Calculated properties

compound & system & method & remark & log k$_b$ (base 10, backward reaction, s⁻¹) at 250 °C & decadic logarithm of the reaction probability per incident molecule at 250 °C \\
\hline
bare TiN(100) surface & reaction [C4H11O3Si]* + Mo(CO)6 → [C4H11O3Si]Mo(CO)5* + CO at a full inhibitor layer of butyltrihydroxysilane (bound by Si(nBu)(OH)3 → SiC4H11O3* + ½ H2; 5.6 per nm²), less one molecule per cell,, 1.78 nm² supercell, gas pressure 10 Pa & transition-state theory on optB88-vdW//r2SCAN+rVV10 & not checked against measurements; a higher saddle may lie on the way; a structure isn't fully relaxed; from a constrained structure, not a true saddle; with estimated vibrations & 3.7 & -27.7 \\